First-principles data

SiGe(110) (F4̄3m) with a GaP(110) (F4̄3m) overlayer, coincidence cell 2
functional: r2SCAN+rVV10 with HSE06 band edges
remark: this method missed its lab check
valence band step from SiGe to GaP: -0.80 eV
conduction band step from SiGe to GaP: 0.40 eV

CdSiAs₂(110) (I4̄2d) with an AgGaSe₂(110) (I4̄2d) overlayer
functional: HSE06 hybrid DFT
remark: not checked against measurements
valence band step from CdSiAs₂ to AgGaSe₂: -0.47 eV
conduction band step from CdSiAs₂ to AgGaSe₂: -0.54 eV